Simulation summary

Compound	Functional	Grain boundary energy (GBE) [J/m2]
Σ = 9 (221) coincidence site lattice boundary in pure molybdenum	r2SCAN (VASP, on a learned potential's structure, coarse mesh)	2.34
Σ3(112) GB in pure Cu	r2SCAN (our DFT code, on a learned potential's structure, coarse mesh)	0.674